{"formula": "monoclinic Pd3 Se4", "sg": "C2/m", "xc": "HSE06", "atomic volume [Å³/atom]": 19.5}
{"formula": "cubic Cs2 I6 U1", "sg": "Fm-3m", "xc": "PBEsol", "remark": "doubtful", "calculated E_gap [eV]": 0.00}
{"formula": "cubic Cr1 Cs2 F6(1 1 0) slab", "sg": "Fm-3m", "case": "9.4 Å thick layer", "xc": "r2SCAN", "electron affinity χ [eV]": 6.12}
{"formula": "Al2 Ga2 Mn3", "case": "(100) film, roughly 8 angstroms thick, using the ordered phase's crystallographic axes, outermost aluminum atoms replaced by indium", "xc": "r2SCAN", "D(E) averaged from about 0.2 eV below to about 0.2 eV above E_F [states/eV per atom]": 0.529, "spin polarisation in the vicinity of the Fermi level [%]": -24.09, "largest local spin magnetic moment μ_spin [Bohr magnetons]": 3.622}
{"formula": "hexagonal Ag1 Ba2 Li1 P2", "sg": "P-6m2", "case": "Cd incorporated on the Li sublattice, sublattice concentration 1/4", "xc": "AM05", "remark": "doubtful: it includes the strain energy of another functional's geometry", "substitution energy E_sub [eV]": 0.93}
{"formula": "tetragonal Ir2 La1 Zr2", "sg": "I4/mmm", "case": "neutral La antisite on the Zr site, 25-atom host supercell", "xc": "r2SCAN", "D(E) averaged from about 0.4 eV below to about 0.4 eV above E_F [states/eV per atom]": 0.736}
{"formula": "trigonal ordered HfSSe0.25Te0.75", "sg": "P3m1", "case": "La incorporated on the Hf sublattice (next to 3 S and 3 Se), sublattice concentration 1/12", "xc": "MS1", "D(E) averaged from about 0.4 eV below to about 0.4 eV above E_F [states/eV per atom]": 0.220}
{"formula": "RbLi2Br2Cl", "sg": "Imm2", "xc": "r2SCAN", "atomic volume [Å³/atom]": 26.1}
{"formula": "tetragonal Ca2 Co1 Ni3 P4", "sg": "P-4m2", "case": "neutral Ca antisite on the Co site, 40-atom host supercell", "xc": "r2SCAN", "remark": "doubtful", "total magnetic moment per cell [Bohr magnetons]": 3.659}
{"formula": "orthorhombic ordered Hg0.25Zn0.75S", "sg": "Pmn2_1", "case": "Bi incorporated on the S sublattice (site 2 of 3), sublattice concentration 1/16", "xc": "HSE06", "calculated largest spacing between adjacent energy levels near the Fermi level [eV]": 0.686, "calculated electronic gap between occupied and empty levels [eV]": 0.686, "total magnetic moment per cell [Bohr magnetons]": 1, "largest local spin magnetic moment μ_spin [Bohr magnetons]": 0.249}
{"formula": "Zr5AgSn3", "sg": "P63/mcm", "xc": "LDA", "D(E) averaged from about 0.4 eV below to about 0.4 eV above E_F [states/eV per atom]": 0.754}
{"formula": "HfZrTi2N4", "sg": "R-3m", "case": "(11-20) surface, 7.8 Å film", "xc": "PBEsol+DMFT", "maximum dynamically screened moment of a d shell in the paramagnetic state [Bohr magnetons]": 0.132, "maximum instantaneous local moment of a d shell [Bohr magnetons]": 1.462, "effective mass enhancement": 1.102}
{"formula": "trigonal Pt3 S2 Se8 Sn2", "sg": "P3m1", "case": "P incorporated on the S sublattice (next to 3 Pt), sublattice concentration 1/6", "xc": "HSE06+D3(BJ)", "substitution energy E_sub [eV]": 0.39}
{"formula": "rhombohedral Cd5 Se3 Te4 Zn2", "sg": "R3m", "case": "I incorporated on the Se sublattice (site 2 of 3), sublattice concentration 1/9", "xc": "r2SCAN+D4", "calculated electronic gap between occupied and empty levels [eV]": 0.000}
{"formula": "AlB2-type scandium diboride", "sg": "P6/mmm", "case": "Ga incorporated on the B sublattice, sublattice concentration 1/16", "xc": "SOGGA11", "D(E) averaged from about 0.4 eV below to about 0.4 eV above E_F [states/eV per atom]": 0.321}
{"formula": "cubic C1 Hf2 Ru6", "sg": "Fm-3m", "case": "neutral Ru antisite on the Hf site, 36-atom host supercell", "xc": "TM", "D(E) averaged from about 0.4 eV below to about 0.4 eV above E_F [states/eV per atom]": 0.851}